{"compound": "rhombohedral Sb₂Te₃", "system": "Ti in an interstitial position", "method": "DD-RSH-CAM", "remark": "this charge state isn't settled", "r_min(Ti–Te), charge state q = +2 [Å]": 2.90}